Calculated properties

Crystal & Case & Theory & Remark & Result \\
\hline
Pca2_1 Hf0.5Zr0.5O2 (111) slab in vacuum (2 cation layers) & polar axis c, Hf and Zr in alternate planes, with 4 H2O taken up on each face and 1 × (H⁺ taken off on the positive face and H⁺ added on the negative face) per 45 Å² cell & r2SCAN+rVV10 & not checked against measurements; some molecules are loosely bound and turn easily; sensitive to the arrangement of H; the k-mesh can miss a band edge & electron affinity (from the bulk band edge, polarization's negative face) 0.86 eV \\
a free-standing (100) film of 4 cation layers cut from polar orthorhombic (Pca21) HfO2 & polar axis c, with 2 H2O taken up on each face per 25 Å² cell & one-shot HSE06 on r2SCAN+rVV10 orbitals and geometries & not checked against measurements; sensitive to the arrangement of H; the k-mesh can miss a band edge & electron affinity (mean of both faces) 0.79 eV \\